carbon (Fd-3m), substitutional Co, charge -2, spin 3/2, about Td symmetry, nucleus: C with 4 C at 1.52 to 1.54 Å, 5.06 Å from the atom with the most spin, mean of 12 alike / PBEsol on HSE06 geometries / carbon-13 contact hyperfine coupling 0.60 MHz / b(¹³C) (where A∥ = a + 2b) 0.28 MHz / integrated spin magnetization in the atom's Voronoi volume 0.004 electrons
4H-silicon carbide, complex of vanadium incorporated on the Si sublattice and a C monovacancy, 4H polytype, charge +2, spin 1/2, on the hexagonal site of C and the quasi-cubic site of Si, about Cs symmetry, nucleus: C with 3 Si at 1.89 to 1.90 Å and 1 V at 2.06 Å, 2.06 Å from the atom with the most spin / DD-PBE0 on HSE06 geometries / carbon-13 contact hyperfine coupling -20.1 MHz / b(¹³C) (where A∥ = a + 2b) 1.41 MHz / integrated spin magnetization in the atom's Voronoi volume -0.008 electrons